DFT results

HSE06 on r2SCAN geometries run on amorphous multicomponent oxide with In, Ga and Zn cations in a mole ratio of 2:1:1, In atom (neighbours O at 2.13, 2.15, 2.16, 2.17, 2.21 and 2.56 Å; nearest metal Ga at 3.03 Å; 4.56 Å from the defect) at an O vacancy (charge +1; the missing O was bonded to 1 In, 1 Ga and 1 Zn; nearest metals Ga at 1.6 Å, In at 2.3 Å, Zn at 2.6 Å, Ga at 3.4 Å and Zn at 3.5 Å) (remark: not checked against measurements; a learned potential made the glass; this method's Ga and In couplings were 30 to 70% too small in two measured radicals; the isotropic part lacks core polarization; this form is never the stable one in HSE06) finished: isotropic ¹¹⁵In hyperfine coupling = 43.6 MHz, principal ¹¹⁵In hyperfine value (smallest in size) = 42.1 MHz, principal ¹¹⁵In hyperfine value (middle in size) = 42.4 MHz, principal ¹¹⁵In hyperfine value (largest in size) = 46.2 MHz
DFT-r2SCAN run on H-occupied O vacancy in amorphous Ga-Zn oxide with Ga:Zn = 1:1, mean over sites (remark: a learned potential made the glass; not checked against measurements) finished: lowest single-hop barrier (charge +1, from H on metal to a hydroxyl) = 1.39 eV, lowest single-hop barrier (charge +1, H moves among the metals) = 1.86 eV
ωB97M(2)//PBE0-D3(BJ) run on gas-phase reaction W(CH3)6 → W(CH2)(CH3)4 + CH4 (remark: the same calculation in ωB97M-V missed its lab check on main-group barriers) finished: activation enthalpy at 298 K (one step) = 132.2 kJ/mol
r2SCAN on geometries relaxed in each spin run on gaseous Fe(thd)3, from the crystal with space group C2/c, 4 formula units per primitive cell, hypothetical packing copied from the Sc analogue, an ordered model of a disordered crystal finished: energy of the S = 1/2 state relative to the S = 5/2 state = 20 kJ/mol, energy of the S = 3/2 state relative to the S = 5/2 state = 61 kJ/mol
ωB97M-V/SMD//B3LYP-D4 run on OH⁻-induced rupture of the Ge–Ge bond in the model germanium cluster Ge(GeH3)(OH)2-GeH3 in water with N(CH3)4⁺ present, 3 further explicit waters, etchant at 1 mol/L, its parts already together, associative path (remark: this method missed its lab check) finished: electronic energy of the product complex relative to the separated reactants = -61.8 kJ/mol
RPBE on rescaled rev-vdW-DF2 geometries run on substitutional Al on one Si site 1.9 Å below the Si-terminated PtSi(011) surface, axes b < a < c (remark: the same calculation in rev-vdW-DF2 missed its lab check on pure metals) finished: substitution energy (Al taken from solid Al, Si returned to solid Si) = -0.54 eV, segregation energy (from the like site 5.1 Å deep, negative if this site is favored) = 0.26 eV
optB88-vdW//rev-vdW-DF2 run on Al(Me-amd)I2* on mixed Al/Sc-terminated Al3Sc(111), Me-amd: N,N'-dimethylacetamidinate (remark: the same calculation in rev-vdW-DF2 missed its lab check on binding energies; an adsorbate has partly split; some starts fell apart, so it may be short-lived) finished: harmonic free energy of adsorption at 10 Pa (200 °C) = -0.58 eV, harmonic free energy of adsorption at 10 Pa (300 °C) = -0.27 eV, harmonic free energy of adsorption at 10 Pa (400 °C) = 0.05 eV
DFT-r2SCAN run on Mo replacing Al at the (101)[010] STGB in θ-CuAl2, one solute atom per 0.92 nm² (remark: not checked against measurements; a lower structure of the clean boundary exists) finished: Rice-Wang change in the work of separation per solute atom (negative if embrittling) (solute at its most stable site on either fracture surface) = 0.38 eV, change in the work of separation per area (solute at its most stable site on either fracture surface) = 0.07 J/m², free-surface segregation energy from a substitutional site in bulk CuAl2 (negative if bound) (solute at its most stable site on either fracture surface) = 0.10 eV
r2SCAN+rVV10 run on clean Cu2O(111), ligand transfer O* + SOCl2 → O-SOCl* + Cl*, which hands Cl to a top Cu atom (originally bonded to 1 O), 1.24 nm² cell finished: length of the new Cl-Cu bond in the product = 2.10 Å, length of the new S-O bond in the product = 1.48 Å
r2SCAN-D4//PBE0-D3(BJ) run on gas-phase reaction CrCl2 → CrCl + Cl finished: bond dissociation enthalpy at 298 K = 372.3 kJ/mol
r2SCAN molecular dynamics run on Ge(110), with one H on each top Ge atom, recoil ejection of GeH from the surface, kick along the outward normal to the group GeH as a whole, which has 3 Ge-Ge bonds to the surface and whose Ge lies 1.26 Å below the highest atom, 1.36 nm² cell at 0 K, one trajectory after a recoil of 8.827 eV finished: magnetic moment within the GeH's atomic spheres (at 10.6 fs) = 0.00 μB, magnetic moment within the GeH's atomic spheres (at 22.31 fs) = 0.00 μB, magnetic moment within the GeH's atomic spheres (at 35.15 fs) = 0.22 μB, magnetic moment within the GeH's atomic spheres (at 50.46 fs) = 0.30 μB, magnetic moment within the GeH's atomic spheres (at 70.26 fs) = 0.16 μB, magnetic moment within the GeH's atomic spheres (at 92.3 fs) = 0.14 μB
LDA on r2SCAN+rVV10 geometries run on a free-standing (101) film of 8 cation layers cut from polar orthorhombic (Pca21) Hf0.5Zr0.5O2, polar axis c, Hf and Zr in alternate planes, at +3% biaxial strain, bare (remark: not checked against measurements; includes the effect of the field from its faces' net charge; it may have no barrier to the lower form; only metastable) finished: excess energy per surface area (mean of both faces, relative to the equally strained crystal) = 1.789 J/m², energy relative to the bulk monoclinic (P21/c) phase without strain = 685.3 meV per cation
r2SCAN on r2SCAN+rVV10 geometries run on bare Mo(110), C atom (bonded to H and 2 C, and to 2 Mo of the surface; one of 4 alike) of intact adsorbed Ru(EtCp)2, coverage 0.89 per nm² (remark: partly dissociated, with a bond stretched by over 18%) finished: Bader charge of C (ground state) = -0.39 e, Bader charge of C (with the core hole, counting its charge) = -1.22 e, adsorbate's gain of Bader electrons with the core hole (which overstates the charge transfer) = 0.84, range of the initial-state C 1s shifts over the like atoms (highest less lowest) = 0.11 eV
ωB97M-V//ωB97X-D3(BJ) run on gas-phase dissociative ionization e⁻ + SiH(NHtBu) → SiH + NHtBu⁺ (rearranged) + 2 e⁻ (remark: not checked against measurements) finished: thermochemical threshold energy at 0 K = 9.29 eV
DFT-PBEsol run on P42/nmc tetragonal ZrO2, Ca on 3.12% of cation sites, compensating O vacancies on 1.56% of O sites, clamped to the polar phase's (111) plane at +2% biaxial strain, in its own lowest orientation, one quasi-random Zr31CaO63 cell (remark: the same calculation in r2SCAN+rVV10 missed its lab check; the tetragonal cell is distorted, and is tetragonal only on average) finished: mean static permittivity (at fixed strain) = 43.7, static permittivity normal to the film (at fixed strain, with its fourfold axis at about 55° to the film's normal) = 30.9, lowest principal static permittivity (at fixed strain) = 22.3, middle principal static permittivity (at fixed strain) = 38.1, highest principal static permittivity (at fixed strain) = 70.8
r2SCAN+rVV10 run on initially bare InP(110), after adsorbing 2.7 Cl per nm², 1.47 nm² cell (remark: a rebuilt layer, which a real surface needn't reach) finished: mean Bader charge before the modification (surface P bonded to 1 Cl of the added atoms) = -0.82 e, mean Bader charge after the modification (surface P bonded to 1 Cl of the added atoms) = 0.24 e, mean length of the intact back bonds to In before the modification (surface P bonded to 1 Cl of the added atoms) = 2.509 Å, mean length of the intact back bonds to In after the modification (surface P bonded to 1 Cl of the added atoms) = 2.677 Å
r2SCAN+rVV10 run on H-covered Si(110) surface, loss peak (mostly the Ge-H stretch of GeH bonded to three Si) in the infrared difference spectrum (after less before, reacting groups only, field normal to the surface, 20 cm-1 line width) of the step H* + H* → H2(g) (at two bonded surface atoms (Si-H and Ge-H)), 1.3 nm² cell (remark: not checked against measurements; this method's intensities are noisy on Si and Ge, and weak ones by twofold or more; the product may have lower forms) finished: infrared intensity lost (per cell, as that of one line of the same height) = 14 km/mol
CCSD(T)//ωB97X-D3(BJ) run on gaseous PhCOOH, name: benzoic acid (remark: not checked against measurements) finished: anion vertical detachment energy = 0.31 eV
r2SCAN+rVV10 run on wurtzite AlN with Zn on 8.33% of the cation sites and Zr on 8.33% of the cation sites, (0001) film at -2% biaxial strain, one quasi-random Al40Zn4Zr4N48 cell, single domain (remark: this method missed its lab check) finished: piezoelectric constant d33,f of a clamped film (along its normal) = 3.71 pm/V
HSE06 (relaxed in HSE06) run on Cl on O's site in amorphous InGaZnO4 of low density (4.75 g/cm³), at an O site originally bonded to Zn at 2.06 Å, In at 2.07 Å, In at 2.09 Å (remark: a learned potential made the glass; not checked against measurements; one site in one model; the ion has left its site, so it's more like an interstitial near a neutral vacancy) finished: transition level below conduction band (+1/-1) = 0.07 eV
detailed balance with unit sticking on rev-vdW-DF2 run on IrF3 on Ir(111) (remark: this method missed its lab check on binding energies) finished: log10 of the desorption rate constant in s⁻¹ (200 °C) = -26.1, log10 of the desorption rate constant in s⁻¹ (300 °C) = -18.4, log10 of the desorption rate constant in s⁻¹ (400 °C) = -13.0
a collision-limit estimate on ωB97M-V//PBE0-D3(BJ) run on gas-phase reaction HfCl3(OSiMe3) → HfCl3 + OSiMe3 (remark: not checked against measurements) finished: log10 of an upper bound on the high-pressure rate constant in s⁻¹ (200 °C) = -45.4, log10 of an upper bound on the high-pressure rate constant in s⁻¹ (300 °C) = -34.1, log10 of an upper bound on the high-pressure rate constant in s⁻¹ (400 °C) = -26.2
DFT-PBEsol run on F on N's site in a stack of orthorhombic Hf0.5Zr0.5O2 between TiN(111) electrodes with 5.6 more O per nm², 1.0 Å inside the electrode from interface 1, at a site bonded to 6 Ti, 6.3×10¹³ per cm² (remark: one site in one model; the oxide holds a little charge at the Fermi level; only its sign was checked against measurements) finished: shift of the electron barrier (positive if the effective work function rises) = 0.03 eV
transition-state theory on rev-vdW-DF2//r2SCAN+rVV10 run on bare TiN(100), tetrakis(dimethylamido)hafnium adsorbed on a full inhibitor layer of trimethoxy(propyl)silane (bound by Si(nPr)(OMe)3 → SiC5H13O2* + CH3O*; 1.7 per nm²), 1.78 nm² cell, gas at 10 Pa (remark: not checked against measurements; its electronic state is in doubt; with estimated vibrations) finished: log10 of the equilibrium fractional coverage by the intact molecule, ignoring reactions (250 °C) = -10.8